hydroxylated (-111)-oriented monoclinic HfO2 surface with 2.3 × 10¹⁴ terminal and 2.3 × 10¹⁴ bridging OH per cm², band of the twist of CH2 bonded to C and Ga (mixed with the rock of CH3 bonded to C; the lower in wavenumber of 2 such; one mode per cell) at the reacting site after the step O-H* + GaEt3 → O-GaEt2* + C2H6, 1.3 nm² surface cell by rev-vdW-DF2 (remark: not checked against measurements; the product may have lower forms) -> infrared intensity (per cell, field normal to the surface) 0.4 km/mol
VN/o-Hf0.5Zr0.5O2/VN stack in short circuit ((001)-oriented Pca2_1 film, N-terminated (111) electrodes), ordered alloy, 8 cation layers thick, VN (NaCl structure) strained to the film's in-plane lattice, single-domain state, abrupt interfaces, polarization zero at cubic fluorite by RPBE on r²SCAN+rVV10 geometries (remark: not checked against measurements; an electrode reconstructed; sensitive to spin) -> out-of-plane electric field in the film (negative if it opposes the polarization) 8.2 MV/cm
gas-phase dissociative electron attachment e⁻ + CrCpF → CrCp + F⁻ by B2GP-PLYP-D3(BJ)//ωB97X-D3(BJ) (remark: not checked against measurements) -> thermochemical threshold energy at 0 K 2.25 eV
interstitial O near the interface of SiO2 on Si0.75Ge0.25(001) strained to Si, 1.9 Å into the amorphous SiO2 from interface 1, bonded to 1 Ge + 2 Si at charge +1, bonded to 2 Si at charge -2 by DFT-HSE06 (remark: one site in one model; one charge is only metastable; this method missed its lab check; includes rebonding) -> vertical level above valence band of Si0.75Ge0.25 (charge -1 to 0) 0.50 eV, relaxation energy after the vertical transition (charge -1 to 0) 1.68 eV, mass-weighted displacement ΔQ between the charge states (0/-1) 10.5 amu^½ Å